1. Cs4RaCl6 (space group R-3c): r2SCAN+rVV10 electrons per atom (filled shells, Cs 5p) 6.0, band centre from the valence band top (filled shells, Cs 5p) -5.96 eV, electrons per atom (filled shells, Cl 3p) 5.8, band centre from the valence band top (filled shells, Cl 3p) -0.49 eV
2. orthorhombic MgAg₂Au₃ (space group No. 65): DFT-r2SCAN plasma frequency 7.29 eV, rms Fermi velocity 11.6 ×10⁵ m/s, resistivity times mean free path 11.2 ×10⁻¹⁶ Ω m², lowest plasma frequency 7.21 eV, highest plasma frequency 7.34 eV, resistivity times mean free path along best axis 10.8 ×10⁻¹⁶ Ω m²
3. Na3Am2(BO3)3 (space group Amm2): DFT-r2SCAN electron mass (along a) 4.1 m_e
4. trigonal Ba₃CdGe₂O₈ (space group No. 164): DFT-HSE06 calculated band gap 4.85 eV
5. orthorhombic LaAuIn₂ (space group No. 63): DFT-r2SCAN absorption of a small sphere in water (400 to 700 nm) 14 μm²/μm³, absorption of a small sphere in water (700 to 1350 nm) 3.8 μm²/μm³
6. orthorhombic NbSi (space group No. 62): DFT-r2SCAN bulk modulus 197 GPa
7. cubic Rb₂KMoF₆ (space group No. 225): r2SCAN+U shifted to the HSE06 gap refractive index at long wavelengths 1.49, electronic permittivity 2.22, refractive index at 589 nm 1.50, Abbe number 69, onset of direct absorption at 1 per μm 7.22 eV, calculated onset above band gap 3.40 eV
8. tetragonal Sr₂MgRh₂ (space group No. 127): DFT-r2SCAN quadrupole coupling size (Mg) 12.7 MHz, highest NQR line (Mg) 3.80 MHz, field gradient Vzz (Rh) -5.50 ×10²¹ V/m², field gradient's asymmetry (Rh) 0.20
9. BaSrPdAu (space group F-43m): DFT-r2SCAN interband ε2 (0.5 eV) 13, interband ε2 (0.75 eV) 4.3, interband ε2 (1 eV) 2.4, interband ε2 (1.25 eV) 1.9, interband ε2 (1.5 eV) 6.5, interband ε2 (2 eV) 17
10. tetragonal ordered Mg₀.₇₅Zn₀.₂₅Au (space group No. 123): DFT-r2SCAN nearest neighbours (Au–Zn) 2.75 Å, nearest neighbours (Mg–Au) 2.82 Å
11. orthorhombic ordered Ba₀.₂₅Sr₀.₇₅S (space group No. 65): r2SCAN+rVV10 shifted to the HSE06 gap refractive index at long wavelengths 2.09, electronic permittivity 4.35, refractive index at 589 nm 2.17, birefringence at long wavelengths 0.002, birefringence at 589 nm 0.002, Abbe number 17
12. monoclinic La₆CoPtAu₂ (space group No. 14): DFT-r2SCAN electrons per atom (filled shells, Pt 5d) 8.9, band centre from the Fermi level (filled shells, Pt 5d) -3.91 eV, electrons per atom (filled shells, Au 5d) 9.5, band centre from the Fermi level (filled shells, Au 5d) -5.03 eV
13. tetragonal MnPd₅P (space group No. 123): DFT-r2SCAN (remark: metallic, and in good metals electrons carry most of the heat) bulk over shear modulus 2.69, longitudinal sound speed 5.09 km/s, transverse sound speed 2.54 km/s, mean sound speed 2.85 km/s, Debye temperature 345 K, minimum lattice thermal conductivity 0.93 W/(m K)
14. tetragonal FrAuBr₃ (space group No. 139): r2SCAN+rVV10 shifted to the HSE06 gap refractive index at 589 nm (across c) 1.28, refractive index at 589 nm (along c) 2.30
15. tetragonal Mg₂In₈Sn (space group No. 123): DFT-r2SCAN plasma frequency 7.06 eV, rms Fermi velocity 11.1 ×10⁵ m/s, resistivity times mean free path 11.5 ×10⁻¹⁶ Ω m², lowest plasma frequency 6.85 eV, highest plasma frequency 7.16 eV, resistivity times mean free path along best axis 11.2 ×10⁻¹⁶ Ω m²
16. monoclinic CuAl (space group No. 12): DFT-r2SCAN reflectance (450 nm) 71 %, reflectance (550 nm) 70 %, reflectance (633 nm) 67 %, reflectance (650 nm) 67 %